bare Ru(0001) versus β-Si3N4(0001) with 6.0 OH and 6.0 NH per nm², initial uptake of tricarbonyl(trimethylenemethane)ruthenium after the inhibitor acetylacetone (enol) (100 Pa; a layer with a one-molecule gap in each cell wherever it stays), precursor at 10 Pa | transition-state theory on optB88-vdW//r2SCAN+rVV10 (no better than guessing on published processes) (remark: r2SCAN+rVV10 missed its lab check on sticking probabilities; first steps on ideal surfaces, not a film's selectivity; the limits are for a further step that takes 1 s or no time; the slab has a lower form; this approach missed its lab check on selectivity; uptake on Ru(0001) is rough; uptake on hydroxylated Si3N4 may be too low) | lower limit of lg of the ratio of uptake rates, Ru(0001) over hydroxylated Si<sub>3</sub>N<sub>4</sub>, at 250 °C 10.8 | lower limit of lg of the ratio of uptake rates, Ru(0001) over hydroxylated Si<sub>3</sub>N<sub>4</sub>, at 350 °C 9.1 | upper limit of lg of the ratio of uptake rates, Ru(0001) over hydroxylated Si<sub>3</sub>N<sub>4</sub>, at 250 °C 12.0 | upper limit of lg of the ratio of uptake rates, Ru(0001) over hydroxylated Si<sub>3</sub>N<sub>4</sub>, at 350 °C 11.3